r²SCAN gives an In atom (bonded to 5 O; 3.98 Å from the defect) at an O vacancy holding one H (charge +1; as H on metal; the missing O was bonded to 3 In and 1 Zn; nearest metals Zn at 2.0 Å, In at 2.1 Å, In at 2.2 Å, In at 2.8 Å and In at 3.5 Å) in amorphous indium zinc oxide with an atomic In:Zn ratio of 2:1 (remark: such values missed their lab check, which had only other elements; a learned potential made the glass; the sign means little, as η is near 1) a quadrupole coupling constant C_Q of ¹¹⁵In of -106 MHz and an asymmetry parameter η of the electric field gradient tensor of 0.99.
finite-field PBEsol gives those unreacted O-H bonds that were held in place (3 per cell) around the step O-H* + O-WF5* → (O)2WF4* + HF (earlier: WF6 binds at O-H and loses F as HF) on amorphous InGaZnO4 with 6.9 OH per nm² (1.2 nm² cell) (remark: not checked against measurements; one small patch, and a learned potential made the glass; each bond is taken as a local mode) a total IR intensity of their stretching modes before the reaction step (electric field normal to the surface) of 57 km/mol.
RPBE + harmonic transition-state theory on rescaled r2SCAN geometries and vibrations gives P migration by the interstitial mechanism in TiAl3 in I4/mmm (on the way P takes a site of Al and pushes that atom out, in the fastest direction, along [001]) (remark: not checked against measurements; most of the impurity would be trapped at vacancies, so a measured diffusivity would be lower) a base-10 logarithm of the diffusivity D (m²/s) at 100 °C of -21.6, a base-10 logarithm of the diffusivity D (m²/s) at 400 °C of -14.4, a base-10 logarithm of the diffusivity D (m²/s) at 800 °C of -11.1, a diffusion activation energy Q (from the slope of the Arrhenius plot at 400 °C) of 1.19 eV and a log₁₀ of the diffusivity prefactor in m²/s at 400 °C of -5.5.
r2SCAN with HSE06 band edges predicts that a Pt-on-In substitution in ordered In₀.₁₂₅Al₀.₈₇₅N in Cm (ordered phase of the alloy) (remark: a charge may not be stable) has a most positive thermodynamically stable charge state of 3 e.
RPBE//rev-vdW-DF2 predicts that the reaction NiCp2(g) + 3 SiH2I2(g) → NiSi2(s) + CpH(g) + 5/2 C2H4(g) + SiI2(g) + 2 I2(g) (remark: this method missed its lab check, putting depositions too far uphill) has a Gibbs reaction energy at 200 °C, all gases at 1 bar each of 0.06 eV, a Gibbs reaction energy at 300 °C, all gases at 1 bar each of -0.28 eV and a Gibbs reaction energy at 400 °C, all gases at 1 bar each of -0.62 eV.
harmonic transition-state theory on r2SCAN+rVV10//rev-vdW-DF2 predicts that the reaction Ru(C2H4)Cp(CO)2* → RuCp(CO)2* + C2H4* on Ru(0001) (remark: the same calculation in rev-vdW-DF2 missed its lab check on barriers; a ligand is bound by another atom than usual; an adsorbate's ring lies on the surface, and has nearly left its metal; the path may rise further; only an estimate, as no saddle converged) has a decadic logarithm of the forward rate coefficient in s⁻¹ at 200 °C of 7.1, a decadic logarithm of the forward rate coefficient in s⁻¹ at 300 °C of 8.0 and a decadic logarithm of the forward rate coefficient in s⁻¹ at 400 °C of 8.7.
r²SCAN gives beryllium monoxide(0001) surface in P6₃mc (21.9 Å wurtzite slab, stepped cleavage, 5.39 × 5.39 Å periodic cell, inter-vector angle 60°, outermost O of one of the two surfaces) (remark: may depend on the slab's thickness) a Bader charge of -1.72 e and a nearest O–Be separation of 1.533 Å.
DFT-LDA predicts that the 8-formula-unit perovskite BaZrO₃ cell containing 1 Ba in place of Zr and 1 vacant O site (lowest-energy config. found, stress = 0, SG P1, pseudocubic a ≤ b ≤ c, single domain, 0 K, const. strain) (remark: the same calculation in r2SCAN+rVV10 missed its lab check; the cell is polar, so this may be a frozen ferroelectric's response) has an orientationally averaged static dielectric constant of 37.5, a zero-frequency relative permittivity along a of 32.2, a static κ along the b axis of 38.5 and a static permittivity parallel to the c axis of 41.8.
DD-PBE0 on HSE06 geometries gives Zn on Si's site next to interstitial Cr in diamond cubic Si in Fd-3m (charge +1, spin 3/2, about C3v symmetry, nucleus: Cr with 1 Zn at 2.45 Å and 9 Si at 2.57 to 2.87 Å, part of the defect and with the most spin) (remark: may be spin-contaminated) a spin-up minus spin-down electron count in the atom's Voronoi cell of 3.191 electrons.
HSE gives an In vacancy near the interface of HfO₂ on In-terminated InAs(001) (3.5 Å into the InAs from interface 2, the lower cation-terminated (001) face of InAs against HfO2, at a site bonded to 4 As) (remark: one site in one model; one charge is only metastable; a nearby site is lower; a lower state of another sort isn't counted; this method missed its lab check) an E_t − E_v (-2/-3), InAs of 0.50 eV, a depth of the (-2/-3) level below the InAs conduction band minimum of -0.26 eV, a thermodynamic transition level ε(-2/-3) relative to the valence band maximum of amorphous HfO₂ of 2.62 eV and a (-2/-3) charge transition level below the CBM of amorphous HfO₂ of 2.93 eV.
GGA-PBEsol predicts that the band of the Si-O stretch of O bonded to Ru and Si (one mode per cell) at the reacting site after the step O-H* + RuCp2 → O-Ru(C5H5)* + CpH on OH-terminated α-cristobalite SiO₂(101) with 4.9 single Si-OH groups per nm² (slab model with a cell area of 1.6 nm²) (remark: such values missed their lab check in r2SCAN+rVV10; the product may have lower forms) has a vibrational frequency in the harmonic approximation of 989 cm⁻¹.
HSE gives Nb on Hf's site next to interstitial H in monoclinic HfO2 in P21/c (in its lowest form at each charge) (remark: the supercell may bias an open shell's anisotropy; not checked against measurements) a formation enthalpy change ΔH_f of the defect (q = +1, E_F = E_VBM) at -1.5% hydrostatic volumetric strain of -32 meV, a formation enthalpy change ΔH_f of the defect (q = +1, E_F = E_VBM) at +1.5% hydrostatic volumetric strain of 7 meV, a formation energy at -2% (001) biaxial strain relative to the unstrained crystal, charge state +1, Fermi level at the valence band maximum of -30 meV, a formation energy at +2% (001) biaxial strain relative to the unstrained crystal, charge state +1, Fermi level at the valence band maximum of -27 meV, a ΔE^f (q = +1, E_F = E_v, σ ∥ [100], ε = -1%) of -23 meV and a ΔE^f (q = +1, E_F = E_v, σ ∥ [100], ε = +1%) of 16 meV.